{"compound": "Ba4As2S", "space_group": "Fd-3m", "method": "r²SCAN+rVV10 shifted to the HSE06 gap", "refractive index at long wavelengths": 2.36, "electronic permittivity": 5.58, "refractive index at 589 nm": 2.78, "onset of direct absorption at 1 per μm [eV]": 2.12, "calculated onset above band gap [eV]": 0.62, "onset of direct absorption at 10 per μm [eV]": 2.51}
{"compound": "Mg14NiCrO16", "space_group": "Pmmm", "method": "r²SCAN+U shifted to the HSE06 gap", "refractive index at long wavelengths": 1.81, "electronic permittivity": 3.29, "refractive index at 589 nm": 1.96, "birefringence at long wavelengths": 0.226, "birefringence at 589 nm": 0.545, "onset of direct absorption at 1 per μm [eV]": 2.55}
{"compound": "trigonal Mn3Nb6O11", "space_group": "#164", "method": "r²SCAN+U shifted to the HSE06 gap", "refractive index at long wavelengths": 2.87, "electronic permittivity": 8.25, "refractive index at 589 nm": 3.11, "birefringence at long wavelengths": 0.106, "birefringence at 589 nm": 0.167, "onset of direct absorption at 1 per μm [eV]": 1.71}
{"compound": "WO3", "space_group": "P-421m", "method": "r²SCAN shifted to the HSE06 gap", "refractive index at long wavelengths": 2.25, "electronic permittivity": 5.05, "refractive index at 589 nm": 2.36, "birefringence at long wavelengths": 0.067, "birefringence at 589 nm": 0.098, "onset of direct absorption at 1 per μm [eV]": 3.67, "experiment": "WO3 (P21/c): refractive index = 2.5 (single crystal, 298 K, mean of principal indices, modified Chaulnes method), electronic permittivity = 5 (300 K), size of the birefringence = 0.42 (single crystal, 298 K, maximum birefringence, modified Chaulnes method)"}
{"compound": "trigonal Cs3CaSn2F9", "space_group": "#164", "method": "r²SCAN shifted to the HSE06 gap", "refractive index at long wavelengths": 1.70, "electronic permittivity": 2.88, "refractive index at 589 nm": 1.74, "birefringence at long wavelengths": 0.003, "birefringence at 589 nm": 0.004, "Abbe number": 21}
{"compound": "KCaPrBr6", "space_group": "P-31c", "method": "r²SCAN+rVV10 shifted to the HSE06 gap", "refractive index at long wavelengths": 1.75, "electronic permittivity": 3.05, "refractive index at 589 nm": 1.78, "birefringence at long wavelengths": 0.016, "birefringence at 589 nm": 0.017, "Abbe number": 30}
{"compound": "orthorhombic K4TlBr5", "space_group": "#71", "method": "r²SCAN+rVV10 shifted to the HSE06 gap", "refractive index at long wavelengths": 1.74, "electronic permittivity": 3.03, "refractive index at 589 nm": 1.78, "birefringence at long wavelengths": 0.027, "birefringence at 589 nm": 0.038, "Abbe number": 24}
{"compound": "CsTlMgBr4", "space_group": "P21/m", "method": "r²SCAN shifted to the HSE06 gap + spin-orbit coupling", "refractive index at long wavelengths": 1.85, "electronic permittivity": 3.44, "refractive index at 589 nm": 1.91, "birefringence at long wavelengths": 0.063, "birefringence at 589 nm": 0.073, "Abbe number": 22}